Simulation summary

compound & symmetry & functional & result \\
\hline
CoMgBr$_{4}$ & #12 & r2SCAN+U+rVV10 shifted to the HSE06 gap & refractive index at 589 nm nearly normal to the bc plane 1.93; n(589 nm) at 3° from c 1.97; b-axis refractive index at 589 nm 1.98 \\
K$_{3}$HBrCl & #11 & r2SCAN+rVV10 shifted to the HSE06 gap & refractive index n for 589 nm light polarised normal to (001) 1.60; b-axis refractive index at 589 nm 1.60; n$_{a}$(589 nm) 1.61 \\
Co$_{3}$Li$_{2}$O$_{6}$ & #9 & r2SCAN+U shifted to the HSE06 gap & refractive index n for 589 nm light polarised normal to (001) 2.32; b-axis refractive index at 589 nm 2.74; n$_{a}$(589 nm) 2.76 \\
KGdSe4 & P4/nbm & r2SCAN+rVV10 shifted to the HSE06 gap & refractive index for 589 nm light polarised normal to the c axis 3.16; refractive index n in the crystallographic c direction at λ = 589 nm 2.36 \\
Ba$_{4}$As$_{2}$O & #107 & r2SCAN+rVV10 shifted to the HSE06 gap & refractive index for 589 nm light polarised normal to the c axis 3.12; refractive index n in the crystallographic c direction at λ = 589 nm 3.35 \\
Cd4TeS3 & R3m & r2SCAN+rVV10 shifted to the HSE06 gap & refractive index for 589 nm light polarised normal to the c axis 2.59; refractive index n in the crystallographic c direction at λ = 589 nm 2.70 \\
RbMnBr2F & P4/mmm & r2SCAN+U+rVV10 shifted to the HSE06 gap & refractive index for 589 nm light polarised normal to the c axis 1.85; refractive index n in the crystallographic c direction at λ = 589 nm 1.72 \\
BeZnSe$_{2}$ & #31 & r2SCAN shifted to the HSE06 gap & n$_{a}$(589 nm) 2.49; b-axis refractive index at 589 nm 2.53; refractive index n in the crystallographic c direction at λ = 589 nm 2.51 \\
C$_{5}$H$_{8}$IN$_{3}$ & #14 & r2SCAN+rVV10 shifted to the HSE06 gap & n(589 nm) at 54° from c 1.88; refractive index at 589 nm in a direction 14° from the a axis 1.96; b-axis refractive index at 589 nm 2.14 \\
RbLiNp2S4 & Cmcm & r2SCAN shifted to the HSE06 gap & n$_{a}$(589 nm) 2.74; b-axis refractive index at 589 nm 2.63; refractive index n in the crystallographic c direction at λ = 589 nm 2.61 \\
Cs3TcF7 & P4/mbm & r2SCAN shifted to the HSE06 gap & refractive index for 589 nm light polarised normal to the c axis 1.56; refractive index n in the crystallographic c direction at λ = 589 nm 1.57 \\
AgLaSrS$_{3}$ & #62 & r2SCAN+rVV10 shifted to the HSE06 gap & n$_{a}$(589 nm) 2.52; b-axis refractive index at 589 nm 2.57; refractive index n in the crystallographic c direction at λ = 589 nm 2.56 \\